Calculated properties

ZrTa intermetallic [R-3m] by MACE-MPA-0 (machine-learned potential) → enthalpy of formation 0.3 eV/atom
TaNiAl intermetallic [Cmmm] by PBEsol → enthalpy of formation -0.2 eV/atom